Computed values

Q: What does r2SCAN+D3(BJ) give for the point defect v_{S}^{×} (site 3 of 6) in PtSnS3Te (Cm) (24-atom cell)?
A: The average outward relaxation of the first-neighbor shell around the defect is 0.009 Å and the maximum host-atom displacement is 0.700 Å.

Task: estimate the r2SCAN result for the point defect Rh_{Ge}^{×} (4-fold site) in ZnRh4La2Ge3 (P-4m2) (30-atom cell).
Answer: average outward relaxation of the first-neighbor shell around the defect 0.094 Å and maximum host-atom displacement 0.182 Å